Simulation summary

Pnnm FeP2(101) on F-43m ZnS(110)
functional: r2SCAN+rVV10 with HSE06 band edges
valence band step from ZnS to FeP<sub>2</sub>: 1.02 eV
conduction band step from ZnS to FeP<sub>2</sub>: -0.774 eV